Computed values

Task: estimate the r2SCAN+rVV10//rev-vdW-DF2 result for the dissociation step *CH3CH → *CH3 + *CH on the (100) facet of Ir (remark: the same calculation in rev-vdW-DF2 missed its lab check).
Answer: forward barrier Ea,fwd, referenced to the adsorbed reactant 1.16 eV

Q: What does r2SCAN+rVV10//rev-vdW-DF2 give for the reaction Si2H6* → SiH3SiH2* + H* on Ni/Si-terminated NiSi(010) (axes b < a < c) (remark: not checked against measurements; an adsorbate has partly split)?
A: The reaction energy E_rxn, non-interacting separate adsorbates is -0.91 eV.

Q: What does DFT-r2SCAN give for interstitial Ru in amorphous Ge2As3Se5 (charge state q = +4, lowest-energy site per supercell, averaged over supercells) (remark: this method missed its lab check; a learned potential made the glass; charge or spin leaves the guest in some cells; the guest binds to a flaw of the glass in some cells)?
A: The d_min(Ru–X), X = any neighbouring atom is 2.41 Å.

Task: estimate the HSE06 on r2SCAN geometries result for a Ga atom (bonded to 4 O; 3.79 Å from the defect) at an O vacancy (charge +2; the missing O was bonded to 3 Ga; nearest metals Ga at 2.4 Å, Ga at 2.8 Å, Ga at 2.9 Å, Ga at 3.2 Å and Ga at 3.3 Å) in amorphous indium gallium zinc oxide with an atomic ratio of In:Ga:Zn = 1:4:1 (remark: such values missed their lab check; a learned potential made the glass; includes a lasting rearrangement of the glass).
Answer: ⁷¹Ga quadrupolar coupling constant C_Q 14.7 MHz

Q: What does HSE06 on r2SCAN+rVV10 geometries give for polar orthorhombic (Pca21) HfO2 with Ca on 6.25% of the cation sites and compensating vacancies on 3.12% of the O sites (clamped to the polar phase's (111) plane at +2% biaxial strain, in its own lowest orientation, one quasi-random Hf30Ca2O62 cell) (remark: not checked against measurements)?
A: The theoretical Eg (counting any defect levels) is 5.2 eV.

Q: What does transition-state theory on rev-vdW-DF2//r2SCAN+rVV10 give for the reaction PH3(g) → PH2* + H* (dissociative adsorption; PH2 goes to the Ga atom and H to the As atom) at two top atoms that face each other across a trough (bare Ga and bare As) on bare GaAs(110) (surface supercell of 1.35 nm²) (remark: r2SCAN+rVV10 missed its lab check on barriers)?
A: The log10(rate/s⁻¹) per free site from the gas at 1 Torr, 400 °C is 2.4, the log10(rate/s⁻¹) per free site from the gas at 1 Torr, 550 °C is 2.4, the log10(rate/s⁻¹) per free site from the gas at 1 Torr, 700 °C is 2.4, the log10 k (s⁻¹) for barrier crossing from the adsorbed state, 400 °C is 8.2, the log10 k (s⁻¹) for barrier crossing from the adsorbed state, 550 °C is 9.0 and the log10 k (s⁻¹) for barrier crossing from the adsorbed state, 700 °C is 9.5.

Q: What does r2SCAN+rVV10 give for the reaction O-Fe(C5H5)* + O3 → O-Fe(C5H5O3)* (oxidant's insertion; following O-H* + FeCp2 → O-Fe(C5H5)* + CpH; the grafted Fe is bonded to one O and one OH of the surface) on α-cristobalite SiO2(101) with 4.9 single silanols per nm² (1.63 nm² cell)?
A: The qB(reacting Fe, TS) is 1.24 e.

Q: What does DFT-HSE06 give for substitutional Si on the Y site (SiY) in cubic Y2O3 (on Y bonded to 6 O at 2.28 Å on average, magnetization 1 μB per cell at charge +2 and 0 μB per cell at charge +1) (remark: the host also self-traps holes; such energies were too low in their lab check)?
A: The vertical photoionization energy for hole emission from charge state +2 is 2.00 eV.

Q: What does RPBE give for TiAl (space group P4/mmm, #123) (L1_0 structure, equibiaxial tension in the (110) plane, stress-free along the normal) (remark: past the first instability in r2SCAN)?
A: The in-plane Cauchy stress (σ1 + σ2)/2 under 6% biaxial strain is 10.5 GPa, the in-plane Cauchy stress (σ1 + σ2)/2 under 8% biaxial strain is 13.1 GPa, the in-plane Cauchy stress (σ1 + σ2)/2 under 10% biaxial strain is 15.2 GPa, the in-plane Cauchy stress (σ1 + σ2)/2 under 12% biaxial strain is 16.8 GPa, the in-plane Cauchy stress (σ1 + σ2)/2 under 14% biaxial strain is 18.1 GPa and the in-plane Cauchy stress (σ1 + σ2)/2 under 16% biaxial strain is 18.9 GPa.

Q: What does RPBE//r2SCAN+rVV10 give for the reaction HBr(g) → Br(surface) + 1/2 H2(g) on Br/Ag(111) with 10.4 Br atoms nm⁻² adsorbed on the originally clean surface (cell area 0.86 nm²) (remark: r2SCAN+rVV10 missed its lab check; a rebuilt layer, which a real surface needn't reach)?
A: The mean energy change of the reaction on going from zero to this coverage is -0.33 eV.

Q: What does ωB97X-D3(BJ) give for the gas-phase protolysis ScCp2Cl + N2H4 → Sc(NH2NH)Cp2 + HCl?
A: The ΔSr(T = 298 K, P = 1 bar) is -33.6 J/(mol K) and the reaction zero-point energy change ΔE_ZPE is -13.7 kJ mol⁻¹.

Task: estimate the harmonic transition-state theory on r2SCAN+rVV10//rev-vdW-DF2 result for the reaction Ru(acac)3* → Ru(CH3C(O)CHC(CH2)O)(acac)2* + H* on Ru(10-15) precovered with 10.6 B per nm² (1.69 nm² cell, acac: acetylacetonate) (remark: the same calculation in rev-vdW-DF2 missed its lab check on clean surfaces' barriers; the surface itself rearranges; the search may have missed a lower arrangement of the layer; may be too fast, as any rise to the separated fragments isn't counted).
Answer: log10 of the probability of reaction per surface impingement from the gas at 300 °C 0.0

Q: What does r2SCAN+rVV10 give for the reaction Sc* + 3 F* + 2 C2H6(g) → Sc vacancy + ScF(C2H5)2(g) + 2 HF(g) at a top Sc atom (originally bonded to 5 F) on ScF3(100) at its fivefold site (cell area 1.62 nm²) (remark: this method missed its lab check on which materials etch; includes a rearrangement of the surface; the vacancy's form may be peculiar to r2SCAN+rVV10)?
A: The energy of the overall reaction per atom removed is 10.66 eV.

Q: What does DD-r2SCAN give for B on Si's site next to C on N's site in beta-Si3N4 (space group P63/m) (on the N site with 3 Si neighbours at a mean 1.73 Å, net spin 1 μB at charge +1 and 0 μB at charge 0) (remark: from an extrapolated curve; such barriers missed their lab check, and real ones can be far lower)?
A: The classical activation energy for hole capture at charge 0, from the CC diagram is 0.02 eV and the Marcus hole-capture barrier, q = 0 is 0.00 eV.

Task: estimate the r2SCAN+rVV10 result for zinc-blende-type Al0.67Sc0.33N alloyed with Zn and Ti at cation fractions of 2.08% and 2.08%, respectively (zero external stress, random alloy modelled by one Al30Sc16TiZnN48 SQS).
Answer: effective CN of Ti 4.0, d_mean(Ti), bond length 1.929 Å, effective CN of N 3.8 and d_mean(N), bond length 1.952 Å

Q: What does r2SCAN+rVV10 give for tetragonal (P42/nmc) ZrO2 with Ga on 12.5% of the cation sites and compensating vacancies on 3.12% of the O sites (clamped to the polar phase's (111) plane at +2% biaxial strain, in its own lowest orientation, one quasi-random Zr28Ga4O62 cell) (remark: this method missed its lab check; the polar phase is strongly distorted; the tetragonal cell is distorted, and is tetragonal only on average)?
A: The total energy relative to the ferroelectric orthorhombic (Pca2_1) film is -27.3 meV per formula unit.